Relaxed structures from a DFT study of the gas-phase protolysis Ni(tmeda)ClF + HF → Ni(tmeda)F2 + HCl; tmeda: tetramethylethylenediamine

They can include metastable forms and fragments. Learned potentials proposed many of the starting structures.

A free molecule (6 C, 1 Cl, 1 F, 16 H, 2 N and 1 Ni atoms, triplet), relaxed in ωB97X-D3(BJ):
27
pbc="F F F"
Ni -1.381 0.009 0.723
C -0.71 2.014 -1.293
H -0.164 2.482 -0.467
H -0.288 2.325 -2.266
H -1.752 2.352 -1.219
N -0.669 0.546 -1.163
C -1.44 -0.076 -2.252
H -1.002 0.172 -3.236
H -2.475 0.292 -2.216
H -1.468 -1.163 -2.109
C 0.723 0.05 -1.157
H 1.332 0.588 -1.905
H 0.703 -1.007 -1.454
C 1.341 0.19 0.227
H 2.39 -0.159 0.216
H 1.338 1.246 0.532
N 0.55 -0.554 1.227
C 0.766 -2.006 1.131
H 1.822 -2.258 1.342
H 0.112 -2.513 1.851
H 0.488 -2.372 0.136
C 0.858 -0.084 2.588
H 0.594 0.978 2.666
H 0.246 -0.647 3.306
H 1.926 -0.243 2.828
Cl -2.545 -1.848 0.449
F -1.296 1.684 1.516

A free molecule (6 C, 2 F, 16 H, 2 N and 1 Ni atoms, triplet), relaxed in ωB97X-D3(BJ):
27
pbc="F F F"
Ni 0.23 1.423 0.601
C -2.573 0.548 0.607
H -2.311 0.299 1.644
H -2.903 1.595 0.583
H -3.396 -0.095 0.244
N -1.376 0.403 -0.237
C -1.64 0.891 -1.599
H -1.923 1.95 -1.551
H -0.729 0.836 -2.205
H -2.453 0.309 -2.072
C -0.902 -0.994 -0.237
H -1.512 -1.617 -0.917
H -1.036 -1.388 0.78
C 0.567 -1.067 -0.63
H 0.705 -0.654 -1.639
H 0.905 -2.12 -0.654
N 1.397 -0.27 0.292
C 1.63 -0.973 1.564
H 2.189 -0.315 2.24
H 2.2 -1.906 1.396
H 0.676 -1.193 2.056
C 2.675 0.097 -0.338
H 2.473 0.729 -1.212
H 3.248 -0.804 -0.628
H 3.271 0.682 0.375
F 0.797 2.425 -0.853
F -0.21 1.209 2.39

The reactants' complex (6 C, 1 Cl, 2 F, 17 H, 2 N and 1 Ni atoms, triplet), relaxed in ωB97X-D3(BJ):
29
pbc="F F F"
Ni -1.419 -0.341 0.407
C -0.645 1.872 -1.376
H -0.148 2.334 -0.516
H -0.193 2.246 -2.312
H -1.705 2.156 -1.343
N -0.534 0.401 -1.314
C -1.146 -0.191 -2.517
H -0.615 0.143 -3.427
H -2.196 0.123 -2.579
H -1.125 -1.285 -2.444
C 0.879 -0.02 -1.185
H 1.528 0.601 -1.827
H 0.954 -1.055 -1.547
C 1.335 0.064 0.265
H 2.389 -0.254 0.354
H 1.262 1.098 0.63
N 0.466 -0.771 1.125
C 0.765 -2.206 0.97
H 1.805 -2.416 1.279
H 0.069 -2.787 1.589
H 0.613 -2.524 -0.068
C 0.612 -0.392 2.543
H 0.403 0.677 2.666
H -0.104 -0.971 3.143
H 1.635 -0.609 2.897
Cl -2.426 -2.229 -0.085
F -1.751 1.286 1.335
F 0.045 2.81 1.728
H -0.753 2.238 1.609
